Calculated properties

compound	symmetry	case	functional	remark	result
InB4Sb5 (100)	Imm2	7.5 Å film	HSE	doubtful: this k-mesh is coarse for a metal	electron affinity 4.21 eV
CsRbHg2	P-1	-	GGA-PBEsol	-	enthalpy of formation -0.21 eV/atom
Rh2Pt	Pnma	-	HSE03	-	DOS within ~0.4 eV of EF 1.219 states/eV per atom
TiNi12	I4/mmm	neutral Ni vacancy (12-fold site), 26-atom cell	N12	-	DOS within ~0.4 eV of EF 1.670 states/eV per atom; spin polarisation near the Fermi level -32.79 %; total spin moment per cell 7.253 μB; maximum atom-resolved spin moment 0.451 μB
YLu2Sc3Pd6	Immm	-	r²SCAN	-	atomic volume 19.2 Å3/atom
LaAu2Ag2	I4/mmm	-	OFR2	doubtful: it includes the strain energy of another functional's geometry	enthalpy of formation -0.46 eV/atom
Cu2HgGeS2Te2 (110)	Fmm2	5.8 Å film	LDA	doubtful: it includes the strain energy of another functional's geometry	specific surface energy 0.51 J m⁻²
CaPtSn (10-10)	P-62m	12.7 Å film	SG4	-	workfunction 2.92 eV